We ran r2SCAN meta-GGA on Hf6Co2N (space group P21/c) and found that its shortest Hf–N bond length is 2.21 Å and its shortest Hf–Co bond length is 2.50 Å.
We ran r2SCAN meta-GGA on CuCoTe4 (space group C2/m) and found that its electronic DOS at the Fermi energy is 0.38 per eV per atom.
We ran r2SCAN meta-GGA on SrPdAuAl2 (space group P4/nmm) and found that its average net Bader charge per Sr atom is 1.41 e, its average net Bader charge per Pd atom is -1.71 e, its average net Bader charge per Au atom is -2.74 e and its average net Bader charge per Al atom is 1.52 e.
We ran r²SCAN + SOC on Li2OsO5 (space group Cc) and found that its r2SCAN+SOC band gap is 1.78 eV.
When Ba3V2Se3S4 (space group P63) is calculated with r²SCAN+rVV10, the volume is 27 A^3/atom.
When NiPd (space group Pmma) is calculated with r2SCAN meta-GGA, the ratio of absorption cross-section to particle volume for a small sphere suspended in water at wavelengths of 400 to 700 nm is 16 μm²/μm³ and the ratio of absorption cross-section to particle volume for a small sphere suspended in water at wavelengths of 700 to 1350 nm is 3.8 μm²/μm³.
When CrGe2Br6 (space group C2/m) is calculated with r²SCAN+U+rVV10, the hull distance is 46 meV atom⁻¹ and the volumetric mass density is 4.40 g/cm³.
When C5H9NO2 (space group P212121) is calculated with r²SCAN+rVV10, the electric field gradient Vzz at N is 3.52 ×10²¹ V/m², the asymmetry parameter of the electric field gradient at N is 0.95, the N NQCC (absolute value) is 1.74 MHz and the highest zero-field quadrupole resonance frequency of the N nuclei is 1.72 MHz.